First-principles data

crystal, space group, method, average distance d_avg from Rb to the 17 nearest atoms [Å], average distance d_avg from K to the 17 nearest atoms [Å]
monoclinic KO4Pd2Rb3, Cm, r²SCAN, 3.270, 3.269